{"compound": "Ag5ZnGa6", "space_group": "C2/m", "method": "r2SCAN", "ΔEf [eV per atom]": 0.06}
{"compound": "Y8GeTe3S3", "space_group": "R-3m", "method": "r2SCAN+rVV10", "ΔEf [eV per atom]": -1.71}